Calculated properties

TaNi₃(010) (Pmmn)/HfO₂(111) (Fm3̄m)
functional: r2SCAN+rVV10
shortest distance across: 2.03 Å
interface dipole: 0.176 eV

Ti₃Al(101̄0) (P6₃/mmc)/GeTe(100) (Fm3̄m), lattice match 2
functional: r2SCAN+rVV10
shortest distance across: 2.52 Å
interface dipole: -0.440 eV

Fd-3m Si(111) on R-3m RbTmO2(10-14)
functional: r2SCAN+rVV10
shortest distance across: 1.68 Å

Nb₄AlC₃(0001) (P6₃/mmc)/Bi₂Se₃(0001) (R3̄m)
functional: r2SCAN+rVV10
shortest distance across: 2.61 Å
interface dipole: -0.657 eV

Ti₅Si₄(100) (P4₁2₁2)/NiSb(0001) (P6₃/mmc)
functional: r2SCAN+rVV10
shortest distance across: 2.24 Å

Mg(101̄1) (P6₃/mmc)/RbTmS₂(101̄4) (R3̄m)
functional: r2SCAN+rVV10
shortest distance across: 2.51 Å
interface dipole: 1.48 eV

RuSi(110) (P2₁3)/BaAu₂O₄(112) (I4₁/a)
functional: r2SCAN+rVV10
shortest distance across: 1.67 Å

Al(110) (Fm3̄m)/AlInAs₂(100) (P4̄m2) [zincblende (110)], lattice match 3
functional: r2SCAN+rVV10
shortest distance across: 2.45 Å
interface dipole: -0.457 eV